First-principles data

According to DFT (PBE), Li2TaPO6 in P4/m has a computed band gap of 1.84 eV.

At the DFT (r2SCAN) level, orthorhombic Na2ZnS2 in Ibam shows a hole mass (harmonic mean over directions) of 0.794 m_e.